1. nickel monogermanide(001) in P4/nmm, No. 129, 14.4 Å film: HSEsol+SOC WF 4.73 eV